Simulation summary

We ran the study of a defect (r2SCAN, against HSE06's band edges) on a P atom occupying a S lattice site (P_S) in tetragonal ordered ZnSe0.5S0.5 in I-42d, no. 122 and found that its formation energy of the defect with the Fermi level at mid-gap, under growth conditions that favour it is 0.52 eV. When an As atom occupying a Se lattice site (As_Se) in orthorhombic ordered BeTe0.5Se0.5 in Cmmm, no. 65 is calculated with the study of a defect (r2SCAN+rVV10, against HSE06's band edges), the formation energy of the defect with the Fermi level at mid-gap, under growth conditions that favour it is -0.04 eV.